Calculated properties

## arsenopyrite-type RuSbTe, (001) facet, 6.1 Å thin film
PBEsol results
average nearest-neighbor distance: 2.529 angstrom
film thickness (nucleus to nucleus): 4.130 angstrom
closest atom–atom distance: 2.507 angstrom

## NiAs-type VP, (10-10) facet, 5.3 Å thin film
PBEsol results
average nearest-neighbor distance: 2.339 angstrom
film thickness (nucleus to nucleus): 4.627 angstrom
closest atom–atom distance: 2.326 angstrom

## Al2GaP2As [Imm2], (010) facet, 3.9 Å thin film
PBE results
average nearest-neighbor distance: 2.329 angstrom
film thickness (nucleus to nucleus): 3.186 angstrom
closest atom–atom distance: 2.297 angstrom

## ordered Sn0.5Ge0.5Sb2Se4, sheet
PBEsol results
average nearest-neighbor distance: 2.766 angstrom
thickness excluding van der Waals radii: 10.45 angstrom
unit-cell edge length a: 3.994 angstrom
b-axis length: 6.921 angstrom
average distance d_avg from Sb to the 6 nearest atoms: 2.879 angstrom

## TaN [P63/mmc], (10-10) facet, 10.2 Å thin film
PBEsol results
average nearest-neighbor distance: 2.152 angstrom
film thickness (nucleus to nucleus): 8.968 angstrom
closest atom–atom distance: 2.119 angstrom

## IrSbTe [Pca21], (100) surface, 12.8 Å film
PBEsol results
average nearest-neighbor distance: 2.591 angstrom
film thickness (nucleus to nucleus): 11.18 angstrom
closest atom–atom distance: 2.527 angstrom

## NiCr2Te4 [C2/m], (001) facet, 11.9 Å thin film
PBE results
average nearest-neighbor distance: 2.617 angstrom
film thickness (nucleus to nucleus): 11.06 angstrom
closest atom–atom distance: 2.556 angstrom

## wurtzite InAs [P63mc], (10-10) facet, 11.3 Å thin film
PBE results
average nearest-neighbor distance: 2.646 angstrom
film thickness (nucleus to nucleus): 9.447 angstrom
closest atom–atom distance: 2.588 angstrom